- Sn2ReMoS8 in Pmm2: r2SCAN+rVV10 density of states N(E) averaged over approximately EF ± 0.4 eV 0.274 states/eV per atom
- Ti2Hf in P-6m2: PBE+rVV10L calculated band-gap energy 0.00 eV
- ordered HgS0.5Se0.5(11-20) surface in P3m1, 8.5 Å film: PBE+D3 calculated band-gap energy 0.95 eV
- NbTiGe2(010) surface in Cmmm, 9.4 Å film: MACE-MPA-0 (machine-learned potential) surface formation energy 0.99 J m-2